First-principles data

crystal & space group & system & theory & remark & result & measured \\
\hline
BiScSe$_2$Te & R3m & - & PBE+D3(BJ) & - & bulk modulus B$_0$ 36 GPa & - \\
La$_2$CdS$_4$ & I$\bar{4}$2d & - & revPBE+D3(BJ) & doubtful: it includes the strain energy of another functional's geometry & ΔE$_f$ -2.0 eV atom⁻¹ & - \\
MoSn3S8 & R-3m & - & MACE-MPA-0 (machine-learned potential) & - & bulk modulus B$_0$ 34 GPa & - \\
Ge$_3$Si & R3m & -1.5% equibiaxial strain in (0001) & Tersoff (force field) & - & lowest optical phonon frequency at Γ (imaginary shown as negative) 123.2 cm⁻¹ & - \\
Ti$_3$S$_5$Se & P3m1 & - & PBE+D3(BJ) & - & mass per unit volume 3.837 g/cm^3; ⟨d$_{NN}$⟩ 2.422 angstrom; lattice parameter along the a axis 3.379 angstrom; c-axis lattice parameter 16.76 angstrom; average distance from the Ti site to its 6 nearest neighbors 2.431 angstrom & - \\
ZrCu$_2$Ag & Fm$\bar{3}$m & - & MACE-MPA-0 (machine-learned potential) & without LO-TO splitting & maximum zone-center phonon frequency (no LO-TO splitting) 168 cm⁻¹ & - \\
Y$_2$TaNbO$_8$ & P2 & under uniaxial strain of -3% in the [010] direction & PBE & - & effective mass of electrons 3.84 m_0 & - \\
zinc-blende AlAs & - & under uniaxial strain of -2% in the [111] direction & PBE & - & lattice parameter along the a axis 5.710 angstrom; mass per unit volume 3.637 g/cm^3; ⟨d$_{NN}$⟩ 2.457 angstrom; minimum first-shell coordination distance d$_{min}$ of Al 2.457 angstrom; maximum first-shell Al–neighbour separation r$_{max}$ 2.478 angstrom; strain averaged over the two transverse directions 0.413 % & unstrained AlAs (F-43m): density 3.73 g/cm³ (300 K); unstrained AlAs (sphalerite, F-43m): a = 5.662 Å (298 K) \\
K2TaNbO6 & P4/mmm & - & rev-vdW-DF2 & doubtful & effective mass of electrons 0.39 m_0 & - \\
SnSi2Ge3 & I-4m2 & -1.5% biaxial strain in the (001) plane & PBE & - & lowest optical phonon frequency at Γ (imaginary shown as negative) 61.42 cm⁻¹ & - \\
WSeTe & - & sheet, +4.8% biaxial strain in its plane & LDA & doubtful & E$_{vac}$ − E$_{VBM}$ 5.5 eV & - \\
SnSi$_7$C$_8$ & P3m1 & - & PET-OMat-S+D3(BJ) (machine-learned potential) & - & lowest optical phonon frequency at Γ (imaginary shown as negative) 72.83 cm⁻¹ & - \\